Calculated properties

1. indium at the (20-21)[1-210] symmetric tilt grain boundary in hcp ruthenium, energetically preferred site, 0.72 nm² of boundary area per solute atom: DFT-r2SCAN smallest In-Ru spacing around the In solute 2.74 Å, Bader charge on the In solute atom 0.58 e, Voronoi volume VV of solute In 15.7 Å³